Q: What does HSE06 + transition-state theory with a kT/h prefactor give for a gallium dangling bond back-bonded to three nitrogen atoms near the interface of Al₂O₃ with the (0001) surface of Al₀.₂₅Ga₀.₇₅N (0.9 Å into the Al0.25Ga0.75N from interface 1, the Ga face, (0001), of Al0.25Ga0.75N against Al2O3, total charge 0, reaction: Ga• + HF → Ga-F + H) (remark: one path at one site in one model; the released atom ends up bonded, not free; not checked against measurements)?
A: The common logarithm of the zero-point-corrected back-reaction rate in s⁻¹ at 125 °C is 5.5 and the common logarithm of the zero-point-corrected back-reaction rate in s⁻¹ at 400 °C is 8.7.

Task: estimate the r²SCAN-D4//rev-vdW-DF2 result for solid In2(OtBu)6 (molecular crystal, space group P-1, 1 formula unit per primitive cell, an ordered model of a disordered crystal) (remark: the same calculation in rev-vdW-DF2 missed its lab check on differences between like compounds; melting and decomposition are ignored; this method overstates metal-organics' vapor pressures, on average over tenfold; a very soft mode may overstate the entropy and pressure).
Answer: log₁₀[p_vap(25 °C)/Pa] -2.3, log₁₀[p_vap(125 °C)/Pa] 3.1, log₁₀[p_vap(175 °C)/Pa] 4.9, log₁₀[p_vap(225 °C)/Pa] 6.3 and T_sub at a vapor pressure of 1 Torr 376 K

Q: What does PBE0-D3(BJ)/SMD//B3LYP-D4 give for the aqueous cleavage of the Al-N bond of Al(OH)2(H2O)-NHAl(OH)2(H2O) (a cluster model of AlN) by H2O2 (keeping its O-O bond) (3 extra explicit H2O, [etchant] = 1 M, incoming ligand coordinates to the metal first) (remark: this method missed its lab check; the change with temperature is unreliable; the metal has fewer neighbors than in many solids, so may react far more easily than its film; the metal may hold too few waters; ωB97M-V's barriers on metals are below measured ones; forms with a further bridge, which can be much lower, were left out)?
A: The log₁₀(k_TST/s⁻¹) per bond (80 °C, [etchant] = 1 M) is 3.1.

Q: What does harmonic transition-state theory on rev-vdW-DF2 give for the reaction Ru(Me-amd)(CO)* → Ru(CO)* + Me-amd* on Ru/Si-terminated CsCl-type RuSi(110) (Me-amd: N,N'-dimethylacetamidinate) (remark: this method missed its lab check on barriers)?
A: The 200 °C forward rate constant, log10(k/s⁻¹) is 3.8, the 300 °C forward rate constant, log10(k/s⁻¹) is 5.3, the 400 °C forward rate constant, log10(k/s⁻¹) is 6.4 and the log10 of the reverse rate constant in s⁻¹ at 300 °C, per site at unit coverages is 10.8.

Task: estimate the r2SCAN meta-GGA result for a Zn atom (bonded to 4 O; 3.48 Å from the defect) at interstitial H (charge -1; as H on metal; nearest metals Zn at 1.7 Å, Zn at 1.9 Å, Zn at 2.3 Å, Zn at 2.6 Å and Zn at 3.1 Å) in non-crystalline In-Zn oxide of metal composition In:Zn = 1:5 (remark: not checked against measurements; a learned potential made the glass; usually not the lowest form at this charge; without the cell's charged background, about 0.2 eV higher per unit of positive charge; with the core hole its sign may differ).
Answer: initial-state Zn 1s binding energy relative to the average for zinc in the defect-free film 0.23 eV and Zn 1s binding energy shift in the initial-state approximation, relative to the same atom without the defect 0.07 eV

Task: estimate the r²SCAN with a full core hole result for an O atom (neighbours Zn at 1.84 Å (which has 4 O), In at 2.09 Å (5 O), In at 2.14 Å (5 O); 2.79 Å from the defect) at an O vacancy (charge +2; the missing O was bonded to 1 Ga and 3 Zn; nearest metals Zn at 1.8 Å, Ga at 2.0 Å, Zn at 2.8 Å, Zn at 2.8 Å and In at 3.5 Å) in low-density amorphous InGaZnO₄ (5.24 g/cm³) (remark: such values missed their lab check; a learned potential made the glass; includes a lasting rearrangement of the glass).
Answer: defect-induced shift of the same atom's O K-edge onset -0.44 eV and E_centroid(with defect) − E_centroid(without defect) for the same atom's O K-edge absorption 0.16 eV

Task: estimate the HSE06 on r²SCAN geometries result for an O atom (bonded to 1 In, 2 Ga and 1 Zn; 3.15 Å from the defect) at an O vacancy holding two H (charge +2; as one H on metal and a hydroxyl; the missing O was bonded to 1 Ga and 3 Zn; nearest metals Zn at 1.8 Å, Zn at 1.9 Å, Zn at 2.1 Å, Ga at 2.4 Å and In at 3.4 Å) in amorphous mixed oxide of indium, gallium and zinc in the atomic proportions 1:2:1 (remark: such values missed their lab check; a learned potential made the glass).
Answer: ¹⁷O quadrupolar coupling constant C_Q 1.37 MHz

Q: What does PBE0-D3(BJ)//ωB97X-D3(BJ) give for the abstraction SiCl(CH₃)₃(g) + H(g) → Si(CH₃)₃(g) + HCl(g) (remark: the same calculation in ωB97M-V missed its lab check on activation energies)?
A: The activation enthalpy at 298 K relative to the separated reactants on the doublet surface is 69.4 kJ mol⁻¹.

Q: What does r2SCAN meta-GGA give for a Ga atom (bonded to 4 O; 3.44 Å from the defect) at an O vacancy holding one H (charge +1; as H on metal; the missing O was bonded to 1 In and 2 Ga; nearest metals Ga at 1.8 Å, In at 2.2 Å, Ga at 2.3 Å, Ga at 3.4 Å and Ga at 3.7 Å) in non-crystalline In-Ga oxide of metal composition In:Ga = 1:5 (remark: not checked against measurements; a learned potential made the glass; without the cell's charged background, about 0.2 eV higher per unit of positive charge; with the core hole its sign may differ)?
A: The initial-state Ga 1s binding energy relative to the average for gallium in the defect-free film is 0.16 eV and the Ga 1s binding energy shift in the initial-state approximation, relative to the same atom without the defect is 0.08 eV.

Task: estimate the optB88-vdW//rev-vdW-DF2 result for the reaction Mo(N(CH3)2)(NH)* + H* → Mo(NH)* + HN(CH3)2* on Mo/N-terminated β-Mo2N(001) (remark: this method puts whole depositions too far uphill; the program warned about an electronic state).
Answer: reaction energy with each species adsorbed separately 1.16 eV

Task: estimate the RPBE result for Ru at the coincidence interface of Ir(111) with O-terminated α-quartz SiO2(0001) (one solute atom per 0.83 nm², matched at 13:4 surface cells, rotated by 13.9°, SiO2 strained by -0.4% and -0.4%) (remark: not checked against measurements; an idealized interface, with no sites tried inside the SiO2; the partner has distorted).
Answer: minimum segregation energy over all sites, relative to a substitutional site in bulk Ir (negative if bound) -0.35 eV

Q: What does HISS give for N-doped amorphous In-Ga-O (one N_O, In:Ga = 3:1) (O site with Ga–O = 1.97 Å and In–O = 2.12, 2.19, 2.32 Å before defect formation) (remark: a learned potential made the glass; not checked against measurements, and a related check on crystals missed; one site in one model)?
A: The charge-state transition level (+/-) under the CBM is 0.78 eV and the charge-state transition level (+/-) referenced to the VBM is 2.51 eV.

Task: estimate the PBEsol on HSE06 geometries result for an Al-for-Hf substitution in ferroelectric orthorhombic HfO₂ (charge 0, spin 1/2, about C1 symmetry, nucleus: Al with 6 O at 1.91 to 2.01 Å, part of the defect, 1.97 Å from the atom with the most spin) (remark: a lower, rearranged state exists; the electron may be partly the host's own; the isotropic part lacks core polarization).
Answer: ²⁷Al isotropic hyperfine coupling constant -21.9 MHz and b(²⁷Al) = (A_∥ − A_iso)/2 0.66 MHz

Task: estimate the LAK on r²SCAN geometries result for a Ga atom (bonded to 5 O; 3.67 Å from the defect) at an O vacancy holding two H (charge 0; as two H on metals; the missing O was bonded to 1 In, 1 Ga and 2 Zn; nearest metals Ga at 1.8 Å, Zn at 1.8 Å, Zn at 2.5 Å, In at 2.9 Å and Zn at 3.5 Å) in amorphous In-Ga-Zn oxide (In:Ga:Zn = 1:3:6) (remark: such values missed their lab check; a learned potential made the glass; includes a lasting rearrangement of the glass).
Answer: ⁷¹Ga C_Q -20.5 MHz

Q: What does r2SCAN meta-GGA give for the Σ57 (871)[-111] symmetric tilt grain boundary in fcc Rh (remark: this method missed its lab check; a lower structure may exist)?
A: The GBE is 1.286 J m⁻² and the V_xs/A is 0.25 Å.

Task: estimate the r²SCAN+rVV10//rev-vdW-DF2 result for the reaction Ti(CH3)Cl3* → Ti(CH3)Cl2* + Cl* on Al-terminated γ-TiAl(110) (remark: the same calculation in rev-vdW-DF2 missed its lab check; the slab's lower magnetic state isn't used).
Answer: E_TS − E_IS, with the adsorbed reactant as initial state 0.61 eV and transition-state energy relative to the gas-phase reactant -1.89 eV